Q: What does r2SCAN+rVV10 give for CsTh₂As₂P (No. 164) (temperature: 300)?
A: The lattice contribution to the thermal conductivity at 300 K, maximized over direction (Boltzmann equation, r2SCAN functional) is 3.50 W m⁻¹ K⁻¹, the κ_L (avg., isotopically pure, 300 K, r2SCAN-BTE) is 2.92 W m⁻¹ K⁻¹, the four-phonon scattering rate of heat-carrying phonons normalized to their total rate at 300 K (Boltzmann equation, r2SCAN functional) is 10.0 %, the thermal-conductivity-weighted median phonon mean free path at 300 K from r2SCAN BTE calculations is 23.0 nm, the phononic thermal conductivity κ_ph parallel to the crystallographic a axis at 300 K from the BTE at the r2SCAN level is 3.50 W m⁻¹ K⁻¹ and the κ_lat,b (300 K, BTE, r2SCAN) is 3.50 W m⁻¹ K⁻¹.

Q: What does r2SCAN meta-GGA give for TlSc₈Se₃S₉ (No. 164) (temperature: 300) (remark: without scattering by electrons; metallic, and in good metals electrons carry most of the heat; the lattice part leaves out scattering by electrons, so may be too high)?
A: The lattice contribution to the thermal conductivity at 300 K, maximized over direction (Boltzmann equation, r2SCAN functional) is 2.44 W m⁻¹ K⁻¹, the κ_L (avg., isotopically pure, 300 K, r2SCAN-BTE) is 1.75 W m⁻¹ K⁻¹, the phononic thermal conductivity κ_ph parallel to the crystallographic a axis at 300 K from the BTE at the r2SCAN level is 2.44 W m⁻¹ K⁻¹, the κ_lat,b (300 K, BTE, r2SCAN) is 2.44 W m⁻¹ K⁻¹ and the c-axis lattice thermal conductivity at 300 K from the Boltzmann transport equation with r2SCAN is 0.32 W m⁻¹ K⁻¹.

Q: What does r2SCAN+rVV10 give for rocksalt strontium monoselenide (temperature: 300)?
A: The lattice contribution to the thermal conductivity at 300 K, maximized over direction (Boltzmann equation, r2SCAN functional) is 17.72 W m⁻¹ K⁻¹, the κ_L (avg., isotopically pure, 300 K, r2SCAN-BTE) is 19.08 W m⁻¹ K⁻¹, the four-phonon scattering rate of heat-carrying phonons normalized to their total rate at 300 K (Boltzmann equation, r2SCAN functional) is 19.7 %, the thermal-conductivity-weighted median phonon mean free path at 300 K from r2SCAN BTE calculations is 45.8 nm, the phononic thermal conductivity κ_ph parallel to the crystallographic a axis at 300 K from the BTE at the r2SCAN level is 17.72 W m⁻¹ K⁻¹ and the κ_lat,b (300 K, BTE, r2SCAN) is 17.72 W m⁻¹ K⁻¹.

Q: What does r2SCAN+rVV10 give for ordered Hg₀.₅Cd₀.₅Te (No. 122) (temperature: 300)?
A: The lattice contribution to the thermal conductivity at 300 K, maximized over direction (Boltzmann equation, r2SCAN functional) is 0.66 W m⁻¹ K⁻¹, the κ_L (avg., isotopically pure, 300 K, r2SCAN-BTE) is 0.66 W m⁻¹ K⁻¹, the four-phonon scattering rate of heat-carrying phonons normalized to their total rate at 300 K (Boltzmann equation, r2SCAN functional) is 38.6 %, the thermal-conductivity-weighted median phonon mean free path at 300 K from r2SCAN BTE calculations is 12.3 nm, the phononic thermal conductivity κ_ph parallel to the crystallographic a axis at 300 K from the BTE at the r2SCAN level is 0.66 W m⁻¹ K⁻¹ and the κ_lat,b (300 K, BTE, r2SCAN) is 0.66 W m⁻¹ K⁻¹.

Task: estimate the r2SCAN meta-GGA result for MgMoN₂ (No. 187) (temperature: 300).
Answer: lattice contribution to the thermal conductivity at 300 K, maximized over direction (Boltzmann equation, r2SCAN functional) 65.82 W m⁻¹ K⁻¹, κ_L (avg., isotopically pure, 300 K, r2SCAN-BTE) 62.99 W m⁻¹ K⁻¹, four-phonon scattering rate of heat-carrying phonons normalized to their total rate at 300 K (Boltzmann equation, r2SCAN functional) 1.7 %, thermal-conductivity-weighted median phonon mean free path at 300 K from r2SCAN BTE calculations 83.6 nm, phononic thermal conductivity κ_ph parallel to the crystallographic a axis at 300 K from the BTE at the r2SCAN level 65.82 W m⁻¹ K⁻¹ and κ_lat,b (300 K, BTE, r2SCAN) 65.82 W m⁻¹ K⁻¹

Task: estimate the r2SCAN meta-GGA result for AgSbO3 (Pnn2) (temperature: 300).
Answer: lattice contribution to the thermal conductivity at 300 K, maximized over direction (Boltzmann equation, r2SCAN functional) 0.76 W m⁻¹ K⁻¹, κ_L (avg., isotopically pure, 300 K, r2SCAN-BTE) 0.76 W m⁻¹ K⁻¹, four-phonon scattering rate of heat-carrying phonons normalized to their total rate at 300 K (Boltzmann equation, r2SCAN functional) 13.0 %, thermal-conductivity-weighted median phonon mean free path at 300 K from r2SCAN BTE calculations 0.9 nm, phononic thermal conductivity κ_ph parallel to the crystallographic a axis at 300 K from the BTE at the r2SCAN level 0.76 W m⁻¹ K⁻¹ and κ_lat,b (300 K, BTE, r2SCAN) 0.76 W m⁻¹ K⁻¹

Q: What does r2SCAN meta-GGA give for Cu₂InBSe₄ (No. 82) (temperature: 300)?
A: The lattice contribution to the thermal conductivity at 300 K, maximized over direction (Boltzmann equation, r2SCAN functional) is 3.40 W m⁻¹ K⁻¹, the κ_L (avg., isotopically pure, 300 K, r2SCAN-BTE) is 3.43 W m⁻¹ K⁻¹, the four-phonon scattering rate of heat-carrying phonons normalized to their total rate at 300 K (Boltzmann equation, r2SCAN functional) is 10.3 %, the thermal-conductivity-weighted median phonon mean free path at 300 K from r2SCAN BTE calculations is 72.4 nm, the phononic thermal conductivity κ_ph parallel to the crystallographic a axis at 300 K from the BTE at the r2SCAN level is 3.40 W m⁻¹ K⁻¹ and the κ_lat,b (300 K, BTE, r2SCAN) is 3.40 W m⁻¹ K⁻¹.